First-principles data

## ErNi4Ag (F-43m)
PBE results
maximum atom-resolved spin moment: 2.650 μB

## In2Hf2O7 (C2/m)
LDA results
remark: doubtful
directionally averaged hole effective mass (harmonic mean): 2.337 mₑ